We ran r²SCAN on Ge substituting for Te in NiAs-type MgTe [P63/mmc] (4.17% Ge) (remark: doubtful) and found that its maximum local spin moment is 0.742 μ_B.
When NaCeSe2 [R-3m] is calculated with HSE, the maximum local spin moment is 0.988 μ_B.
When CoVO4(100) surface [Cmcm] (film 8.1 angstroms in thickness) is calculated with r²SCAN+rVV10 (remark: doubtful), the maximum local spin moment is 0.575 μ_B.
Experiment gives Ni2GeO4 (Fd-3m) an ordered moment of 2.2 μB (spinel, for Ni, neutron diffraction). We ran PBEsol+SOC on spinel Ni2GeO4 and found that its maximum local spin moment is 1.542 μ_B and its max. abs. orbital moment on a single atom is 0.156 μ_B.
We ran GGA-PBEsol on Ti substituting for Nb in LiSc2NbO6 [R3] (1 in 4) (remark: doubtful: differences from other cells or methods may come from unequal k-meshes, smearings or other settings) and found that its maximum local spin moment is 0.169 μ_B.
We ran r²SCAN on MoGaO4 [I41md] and found that its maximum local spin moment is 0.611 μ_B.
When elpasolite Rb2NaErF6 is calculated with GGA-PBEsol, the maximum local spin moment is 2.882 μ_B.
We ran HSE on Sr3PbCu2O6 [C2] (remark: doubtful) and found that its maximum local spin moment is 0.594 μ_B.
When a freestanding sheet of Zr3VS8 [R-3m] (2L) is calculated with HSEsol, the maximum local spin moment is 1.046 μ_B.
We ran HLE17 on Cs3MnI5 [I4/mcm] and found that its maximum local spin moment is 4.502 μ_B.
When Na2MoF6 [P-31m] is calculated with r²SCAN, the maximum local spin moment is 1.290 μ_B.
When Ni substituting for Rh in La7Rh3 [P63mc] (1 in 12) is calculated with r²SCAN, the maximum local spin moment is 0.133 μ_B.